First-principles data

With r²SCAN+rVV10, we obtain for the reaction Se-Se + HCl → Se-Cl + H-Se of one molecule with one Se-Se bond in As2Se3 in the amorphous state (at one 2.33 Å bond picked as typical, with the attacked Se bonded to 1 Se and 1 As, and the leaving Se to 1 Se and 1 As at an angle of 108° to the bond, in the product) (remark: a learned potential made the glass) a distance from the attacked Se to the leaving Se of 3.32 Å, a distance from the attacked Se to the molecule's Cl of 2.25 Å, a distance from the molecule's Cl to the transferred H of 2.95 Å and a distance from the leaving Se to the transferred H of 1.49 Å.